Calculated properties

compound  case  theory  remark  result
amorphous Ga-Zn-O with Ga:Zn = 5:1  O atom (bonded to 3 Ga and 1 Zn; 2.49 Å from the defect) at an O vacancy holding one H (charge -1; as H on metal; the missing O was bonded to 3 Ga; nearest metals Ga at 1.6 Å, Ga at 1.8 Å, Ga at 2.1 Å, Ga at 3.4 Å and Ga at 3.4 Å)  r²SCAN  such values missed their lab check; a learned potential made the glass; metals trap two of the electrons, and in HSE06 such forms are almost never as stable as charge +1  C_Q (e²qQ/h) of ¹⁷O 3.32 MHz; electric field gradient asymmetry parameter 0.64
underdense amorphous InGaZnO4 of density 5.24 g/cm³  O atom (bonded to 1 In, 1 Ga and 2 Zn; 3.45 Å from the defect) at an O vacancy (charge 0; the missing O was bonded to 1 Ga and 3 Zn; nearest metals Ga at 1.6 Å, Zn at 1.7 Å, Zn at 2.5 Å, Zn at 2.6 Å and Zn at 3.7 Å)  LAK on r²SCAN geometries  such values missed their lab check; a learned potential made the glass  C_Q (e²qQ/h) of ¹⁷O -2.04 MHz